At the HSE06 level, MgTe6O13 (R-3) shows a calculated bandgap of 4.26 eV.

At the HSE06 level, Zn5TeSe4 (I-4m2) shows a calculated direct band gap of 2.07 eV.